DFT results

Task: estimate the LDA result for ZrTi2NbSi8 (Pmm2).
Answer: formation enthalpy -0.67 eV atom⁻¹

Task: estimate the rSCAN result for LiCaHGeO4 (P21) (remark: doubtful: it includes the strain energy of another functional's geometry).
Answer: formation enthalpy -2.26 eV atom⁻¹

Q: What does PBEsol give for Li2TaNbO6 (R-3)?
A: The formation enthalpy is -2.72 eV atom⁻¹.

Task: estimate the LDA result for GaBN2 (Aem2) (remark: doubtful: it includes the strain energy of another functional's geometry).
Answer: formation enthalpy -1.02 eV atom⁻¹

Q: What does r2SCAN+rVV10 give for TaPtS4 (P2/m) (remark: doubtful: it includes the strain energy of another functional's geometry)?
A: The formation enthalpy is -0.76 eV atom⁻¹.

Task: estimate the PET-MAD-S 1.6 (machine-learned potential) result for ordered Na0.5Li0.5Ge (Imm2).
Answer: formation enthalpy 0.04 eV atom⁻¹

Q: What does PBEsol give for InRuF4 (P-43m)?
A: The formation enthalpy is -1.19 eV atom⁻¹.

Task: estimate the PBEsol result for In4PAs2Sb (Amm2) (remark: doubtful: it includes the strain energy of another functional's geometry).
Answer: formation enthalpy -0.13 eV atom⁻¹